Calculated properties

Task: estimate the HSE result for the (110) surface of orthorhombic ordered SrPtGa0.5Al0.5 [Ibam] (film 11.4 angstroms in thickness) (remark: doubtful: it includes the strain energy of another functional's geometry).
Answer: γ_surf 0.8 J m⁻²

Q: What does HSE give for the (100) surface of tetragonal Hf4NiGe [I422] (film 9.7 angstroms in thickness) (remark: doubtful: it includes the strain energy of another functional's geometry)?
A: The γ_surf is 2.2 J m⁻².

Task: estimate the r2SCAN+rVV10 result for the (110) surface of tetragonal HfTa5Mo4 [P4/mmm] (film 9.1 angstroms in thickness).
Answer: γ_surf 2.9 J m⁻²

Task: estimate the r²SCAN result for the (110) surface of tetragonal ordered Zr2.5Ti0.5Zn2 [P4/mmm] (film 4.6 angstroms in thickness).
Answer: γ_surf 1.7 J m⁻²

Q: What does PET-OMat-S (machine-learned potential) give for the (100) surface of Rh2In5 [C2/m] (13.2 Å film)?
A: The γ_surf is 0.8 J m⁻².

Task: estimate the r2SCAN+rVV10 result for the (110) surface of orthorhombic Cs2Ni3S4 [Fmmm] (film 10.1 angstroms in thickness) (remark: doubtful: it includes the strain energy of another functional's geometry).
Answer: γ_surf 0.9 J m⁻²

Task: estimate the HSE result for the (110) surface of tetragonal ScCrO4 [I4_1/amd] (film 4.8 angstroms in thickness) (remark: doubtful: it includes the strain energy of another functional's geometry).
Answer: γ_surf 0.6 J m⁻²

Q: What does GGA-PBEsol give for the (110) surface of alpha-iron disilicide (film 5.7 angstroms in thickness)?
A: The γ_surf is 2.1 J m⁻².